Calculations on KBePS₄ (space group No. 82) with r2SCAN+rVV10 yield an E_f of -0.92 eV/atom.

With r2SCAN, we obtain for ZnIn2Al2O7 (space group R3m) a ρ_calc of 5.77 g/cm3, an energy relative to competing phases of 65 meV/atom and an atomisation energy per atom of 5.17 eV/atom.

Calculations on the (11-1) surface of wolframite-type GaTaO4 (space group P2/c) with r2SCAN yield a surface energy σ of 1.04 J/m^2.

With RPBE against the same mixture, we obtain for CaNi₄Ga₂ (space group No. 136) (compare: mixture) a RPBE energy relative to the mixture of competing phases of 48 meV/atom.

Calculations on rock-salt LaS (space group Fm-3m) with r2SCAN yield a Wulff-averaged surface energy of 0.64 J/m^2, a proportion of the equilibrium particle surface occupied by the dominant facet type of 100 %, a particle flatness (Wulff model) of 1, a crystal elongation from the Wulff construction of 1 and a nanoparticle formation energy (size 5 nm) of -2.284 eV/atom.

Calculations on Y₂CoGe₆ (space group No. 38) with r2SCAN yield an E_f of -0.47 eV/atom.

With r2SCAN+rVV10, we obtain for a ZnNiF₆(001) slab (space group No. 14) a semilocal ionisation potential IP = E_vac − E_V of 10.14 eV and a CBM depth below vacuum (semi-local functional) of 8.33 eV.

With HSE06+D3, we obtain for CdAl₂PoTe₃ (space group No. 1) a theoretical direct gap E_g^dir of 2.38 eV, a ρ_calc of 5.74 g/cm3 and an energy relative to competing phases of 1 meV/atom.

Calculations on Cs₂Sn₂Se₃ (space group No. 199) with r2SCAN+rVV10 yield a net magnetization of 0.00 μ_B/atom.

Calculations on SmMg₂Zr (space group No. 225) with r2SCAN (remark: 4f levels left out) yield a theoretical band gap of 0.00 eV.

With r2SCAN, we obtain for a cubic rubidium calcium fluoride(100) slab (another cut) a surface energy σ of 0.56 J/m^2.

Calculations on tetragonal copper iodide with HSE06+D3 yield a theoretical band gap of 2.87 eV. When CuI (F-43m) is measured, the band gap is 2.9 eV (298 K, direct).